| Crystal | Symmetry | Functional | Remark | Result | measured |
|---|---|---|---|---|---|
| monoclinic HfTaNbC₂ | C2, no. 5 | PET-OMAD-S (machine-learned potential) | - | frequency of the highest optical mode at Γ in the computed cell 679.2 cm-1; ΔH_mix relative to HfNb₂C₂ (Immm) and HfTa₂C₂ (Immm) -2.258 meV atom⁻¹ | - |
| orthorhombic NbGaPd₂ | F222, no. 22 | MACE-MPA-0 (machine-learned potential) | doubtful: it relaxed to a cell whose proportions differ from the given one's by over 8% | frequency of the highest optical mode at Γ in the computed cell 193.2 cm-1; ΔH_mix relative to NbPd₃ (I4/mmm) and NbGa₃ (I4/mmm) 24.87 meV atom⁻¹ | - |
| rhombohedral Rb₂K₂BeP₂ | R-3m, no. 166 | HSE06 hybrid DFT | - | frequency of the highest optical mode at Γ in the computed cell 868.9 cm-1 | - |
| A15 Nb₃Ir | - | r2SCAN meta-GGA | - | frequency of the highest optical mode at Γ in the computed cell 303.4 cm-1; Hill-averaged Poisson ratio 0.295; polycrystalline longitudinal elastic wave velocity vl 5.790 km/s; polycrystalline shear wave velocity 3.120 km/s; θD^el 402.8 K | Debye temperature = 409 K (A15) |
| monoclinic ordered AgGaTe₀.₅Se₁.₅ | C2, no. 5 | MACE-MPA-0 (machine-learned potential) | - | frequency of the highest optical mode at Γ in the computed cell 209.8 cm-1 | - |
| SnPb5Te6 | P-31m | r2SCAN meta-GGA | - | frequency of the highest optical mode at Γ in the computed cell 108.3 cm-1; ΔH_mix relative to PbTe (P63/mmc) and SnTe (P63/mmc) 2.130 meV atom⁻¹ | - |
| monoclinic CaSn₂Ge₂ | C2/m, no. 12 | PET-MAD-S 1.6 (machine-learned potential) | doubtful: it relaxed to a cell whose proportions differ from the given one's by over 8% | frequency of the highest optical mode at Γ in the computed cell 196.1 cm-1 | - |
| monoclinic ordered In₀.₂Al₀.₈As₀.₂P₀.₂Sb₀.₆ | Cm, no. 8 | HSE06 hybrid DFT | - | frequency of the highest optical mode at Γ in the computed cell 405.3 cm-1; ΔH_mix relative to InAl₄As₂Sb₃ (Cm) and InAl₄P₂Sb₃ (Cm) 0.470 meV atom⁻¹ | - |
| orthorhombic ordered Ba₀.₂₅Ca₀.₇₅O | Cmmm, no. 65 | MACE-MPA-0 (machine-learned potential) | - | frequency of the highest optical mode at Γ in the computed cell 462.5 cm-1 | - |
| B2 LuZn | Pm-3m | PET-OMat-S (machine-learned potential) | - | frequency of the highest optical mode at Γ in the computed cell 131.8 cm-1 | - |
| chalcopyrite ZnSnAs₂ | - | DFT-LDA | - | frequency of the highest optical mode at Γ in the computed cell 251.6 cm-1 | - |
| monoclinic ordered MgS₀.₆Se₀.₄ | Cm, no. 8 | r2SCAN meta-GGA | - | frequency of the highest optical mode at Γ in the computed cell 366.6 cm-1 | - |